Computed values

formula; symmetry; functional; ΔHf [eV per atom]
CeZn11; I41/amd; r2SCAN; -0.25
SrCa2LaAg4; R-3m; r2SCAN; -0.27
Y2FeNpO8; Cmmm; r2SCAN+U; -2.97
C9H12Cl2CuN4; P-1; r2SCAN+rVV10; -0.14